First-principles data

| Crystal | Space group | Theory | Remark | Result |
|---|---|---|---|---|
| (310)-oriented TiNi2O4 surface | Fd-3m | r²SCAN | - | γ_surf 1.81 J m-2 |
| (001)-oriented NiNbGe2 surface | P4/nmm | r²SCAN | - | γ_surf 1.87 J m-2 |
| Cu3SrO4 | Pm-3n | r²SCAN+U, quasi-harmonic to first order | - | r2SCAN+U mean linear CTE at room temperature 9.6 ppm/°C; mean αL (r²SCAN+U, 300–1000 K) 11.2 ppm/°C; thermodynamic Grüneisen parameter at room temperature from r2SCAN with a Hubbard U correction 1.45; thermal pressure coefficient (∂P/∂T)_V at room temperature (r2SCAN+U) 4.30 MPa/K |
| Ba3Pd2Au3 | P-62m | r²SCAN, for the best-conducting or the mean polarisation | above a zero of ε1 at 0.63 eV that is too damped to count | Epl of the lowest plasmon mode (best-conducting or average polarization) 8.17 eV |
| NaCu3As2 | C2/m | r²SCAN | - | r2SCAN resistivity of a square wire of width 8 nm at room temperature, including any spin-orbit correction 20.7 uOhm cm; r2SCAN Drude scattering time τ of electrons at room temperature, including any SOC correction 14.0 fs; phonon contribution to the electrical resistivity at 77 K (Ziman formula) 4.70 uOhm cm; Drude plasma frequency from r2SCAN, SOC-corrected where applicable 3.71 eV; (1/ρ)(dρ/dT) of the phonon-limited resistivity at room temperature in r2SCAN with any SOC correction 0.352 % per K; resistivity anisotropy ρ_max/ρ_min (r2SCAN, with any spin-orbit correction) 8.10 |
| AgInSnS4 | Imma | a thermal average over PBEsol's bands (fitted to HSE06's) | - | electron effective mass for conductivity calculations 0.19 m_0 |
| (101)-oriented AuMgCuSiTe4 surface | I-4 | r²SCAN+rVV10 | - | γ_surf 0.48 J m-2 |
| RuScP | P-62m | r²SCAN | - | ρ 6.58 g/cm3; energy above the convex hull of competing phases -162 meV atom⁻¹; atomisation energy per atom 5.86 eV atom⁻¹; DOS at the Fermi level 0.30 per eV per atom |
| GaCr3C2 | P63/mmc | PBEsol | - | bulk modulus B0 208 GPa |
| Ti3Sr2O8 | C2/m | HSE06 | - | high-frequency dielectric constant 4.01; minimum optical phonon frequency at q = 0 53 cm^-1; ω_max(Γ) with LO–TO splitting 764 cm^-1 |
| Mn2BaO4 | Pbcm | HSE06, on the structure from r²SCAN+U, of the electrons alone, at long wavelengths | - | refractive index (RI) 2.141; birefringence Δn 0.184 |
| Y3C2 | P-3m1 | optB86b-vdW | - | magnetization M 0.00 μB/atom |